Calculated properties

We ran r2SCAN meta-GGA on trigonal As1 In2 Sb1 in #156 (at 3 GPa) and found that its dilatation ΔV/V is -5.261 %.

When rhombohedral Bi2 Ge1 Te4 in #166 (at 3 GPa) is calculated with rev-vdW-DF2, the dilatation ΔV/V is -6.503 %.

When Re3O4 in R-3m (at 9 GPa) is calculated with DFT (PBEsol), the dilatation ΔV/V is -2.547 %.

When AlBN2 in P-62m (at 4 GPa) is calculated with rev-vdW-DF2, the dilatation ΔV/V is -8.458 %.

We ran r2SCAN meta-GGA on C40 CrSi$_2$ (at 1.5 GPa) and found that its dilatation ΔV/V is -0.672 %.

When beta-cristobalite SiO$_2$ in #122 (at 7.5 GPa) is calculated with DFT (PBE), the dilatation ΔV/V is -21.12 %.

We ran DFT (PBEsol) on tetragonal Ga3 Nb1 in #139 (at 10 GPa) and found that its dilatation ΔV/V is -6.107 %.

When trigonal B1 Ga1 N1 P1 in #156 (at 1.5 GPa) is calculated with rev-vdW-DF2, the dilatation ΔV/V is -3.261 %.